Simulation summary

Within r2SCAN ΔSCF on r2SCAN+rVV10 geometries, a surface Cu atom (bonded to 8 Cu, and to O of the adsorbate; 0.1 Å above the adsorbate-free surface's top heavy atom; one of 2 alike) beside intact adsorbed iPrOH on adsorbate-free Cu(100) (adsorption density 0.99 nm⁻²) is found to have a Cu 2p3/2 core-level binding energy (CLBE, Fermi-level reference, aligned to one measured peak) of 932.41 eV, a XPS chemical shift of Cu 2p3/2 from the substrate component of -0.40 eV, a Cu 2p3/2 CLS in the initial-state approximation, relative to the substrate peak of -0.66 eV and a relaxation contribution to the Cu 2p3/2 chemical shift with respect to the substrate peak of 0.26 eV.